Simulation summary

According to HSE06 ΔSCF on r2SCAN geometries, Al on Ga's site next to Sn on Ga's site in InGaZnO4 in P2/m (Ga and Zn ordered in rows, charge +1, atom: Sn with 5 O at 1.98 to 2.12 Å, part of the defect) (remark: such values missed their lab check, which had only other elements) has a Sn 3d binding energy minus that of tin substituting for gallium in charge state +1 of 0.02 eV.